Ca5Pd4Ag (space group P4/mmm, no. 123), (101) surface plane, 13.7 Å thick film by HSE06 -> calculated band gap 0.00 eV
Zn3S2Te (space group P63mc), Sb substituting for Te, 1 in 6 by r2SCAN (remark: doubtful) -> calculated widest gap near the Fermi level 0.279 eV
MoSTe (space group P-6m2, no. 187), Sb_Te defect, site fraction 1/8 by PBEsol+DMFT -> largest lasting moment of a d shell in the paramagnet 0.139 μB, largest instantaneous moment of a d shell 1.774 μB
ZrTi2AgN (space group P4/mmm, no. 123), neutral Ti_Ag defect, 30 atoms per supercell by r2SCAN -> mean outward shift of the defect site's first shell of neighbours -0.045 Å, largest shift of a host atom 0.198 Å
Ti3VFe4 (space group P4/mmm, no. 123), Mn_Fe defect (8-fold site), site fraction 1/16 by r2SCAN (remark: doubtful) -> substitution energy 0.18 eV
PdNiCu2 (space group R-3m, no. 166), (10-10) surface plane, 6.0 Å thick film by HSE06 -> calculated band gap 0.00 eV
Pb6Sn2Se2AsTe5 (space group Cm, no. 8), two dopants in close proximity by r2SCAN (remark: doubtful: the cell, or its vacuum, may be too small for this result) -> interaction energy of the pair (negative for attraction) -0.069 eV
SrCu2Se2 (space group P-3m1, no. 164), (11-20) surface plane, 4.1 Å thick film by WC (remark: doubtful: it includes the strain energy of another functional's geometry) -> surface energy 0.38 J/m²
NiCo2Ge2 (space group P-6m2, no. 187) by PBEsol (remark: not the ground state) -> transverse speed of sound in a polycrystal 2.849 km/s, elastic Debye temperature 409.5 K
W3MoSe6Te2 (space group Imm2, no. 44), neutral Mo_W defect (next to 6 Se), 24 atoms per supercell by r2SCAN+rVV10 -> mean outward shift of the defect site's first shell of neighbours 0.002 Å, largest shift of a host atom 0.009 Å
Co2PtNi2 (space group I4/mmm, no. 139) by r2SCAN -> formation energy -0.02 eV per atom
CaZn2AlSi, (100) slab, ~12 Å thick ({100} of the parent tetragonal lattice) by HSE06 -> density of states within about 0.2 eV of the Fermi level 0.295 states/eV per atom
Pb3SnSe4 (space group I4/mmm), neutral Se vacancy (next to 5 Pb and 1 Sn), 32-atom cell, from the pure elements by MACE-MPA-0 (machine-learned potential) -> formation energy 1.94 eV
Cu3Au-type TiPt3, Hf_Pt defect, site fraction 1/24 by GAM (remark: doubtful) -> density of states within about 0.4 eV of the Fermi level 0.724 states/eV per atom
Mg4STe3 (space group Pmm2), neutral Mg vacancy (next to 4 Te), 32-atom cell by r2SCAN -> net spin moment of the cell 2 μB, largest spin moment on one atom 0.284 μB
Ti4AlN3 (space group P63/mmc), Ca substituting for Ti (3-fold site), 12.5% Ca by SCAN (remark: doubtful: the moment doesn't fit the electron count, so bands are partly filled on this k-mesh) -> net spin moment of the cell 0.765 μB, largest spin moment on one atom 0.273 μB
Ca3Al2O6 (space group I4/mmm, no. 139), (101) surface plane, 7.2 Å thick film by PBEsol -> electron affinity 2.21 eV
Mn3Ga4 (space group R-3m, no. 166), neutral v_Ga defect (11-fold site), 28 atoms per supercell by PBEsol -> density of states within about 0.4 eV of the Fermi level 0.621 states/eV per atom, spin polarisation near the Fermi level -34.52 %, net spin moment of the cell 30.67 μB, largest spin moment on one atom 2.892 μB
Ga3AlBAs5 (space group Cm), (010) surface, 5.8 Å film by sX-LDA -> calculated smallest direct gap 0.808 eV
AcScO3 (space group Imma, no. 74), Zr_Ac defect, site fraction 1/8 by HSE06 -> calculated widest gap near the Fermi level 3.960 eV, calculated gap between filled and empty levels 1.603 eV, net spin moment of the cell 1 μB
ScZrZn2 (space group Fm-3m, no. 225) by r2SCAN -> volume 18.4 Å³ per atom
Y4SiSbTe2 (space group P2/m), P substituting for Te (site 2 of 2), 25% P by r2SCAN+D3(BJ) -> density of states within about 0.4 eV of the Fermi level 0.198 states/eV per atom
CoAuIn3 (space group P3m1, no. 156) by BEEF-vdW (remark: doubtful: it includes the strain energy of another functional's geometry) -> formation energy 0.03 eV per atom
Pd3Al (space group I4/mcm) by r2SCAN -> volume 14.6 Å³ per atom